DFT results

gas-phase dissociative attachment (e + SeO2(OH)2 → O + SeO(OH)2⁻, anion made up of weakly associated fragments) was studied in CCSD(T)//ωB97X-D3(BJ) (remark: not checked against measurements), where its thermochemical onset at 0 K equals 0.71 eV.
SiH3SiHSiH3* → SiH3SiH* + SiH3* over the Si-terminated (011) facet of IrSi (b < a < c) was studied in harmonic transition-state theory on RPBE//rev-vdW-DF2, where its log10(k_rev/s⁻¹) at 300 °C, per site at unit coverages equals 0.8.
beta-LiPb (No. 221) (r²SCAN geometry) was studied in r2SCAN + Boltzmann transport with a constant mean free path (remark: this method missed its lab check; the lattice has imaginary phonons at 295 K in one or more functionals; the bands' parts of the mean Hall coefficient nearly cancel, so unequal scattering could change even its sign), where its Hall carrier concentration n_H at 295 K (from the magnitude of the mean R_H) equals 99.1 ×10²² cm⁻³ and its 295 K Hall mobility per nm of MFP equals 0.0754 cm²/Vs.
An In atom (neighbours O at 2.10, 2.13, 2.15, 2.18, 2.29 and 2.31 Å; nearest metal Zn at 3.10 Å; 4.4 Å from the defect) at an O vacancy holding one H (charge 0; as H on metal; the missing O was bonded to 1 In, 1 Ga and 1 Zn; nearest metals Ga at 1.6 Å, In at 1.8 Å, Ga at 2.6 Å, Ga at 3.5 Å and Ga at 3.6 Å) in amorphous InGaZnO4 was studied in LAK on r2SCAN geometries (remark: not checked against measurements; a learned potential made the glass; the structure isn't a minimum in HSE06; the isotropic part lacks core polarization; this form is never the stable one in HSE06), where its isotropic hyperfine parameter a for In-115 equals 60.0 MHz, its principal ¹¹⁵In hyperfine coupling constant of least magnitude equals 58.2 MHz, its principal value of A(¹¹⁵In) with the second-largest magnitude equals 58.4 MHz and its principal value of A(¹¹⁵In) with the largest magnitude equals 63.3 MHz.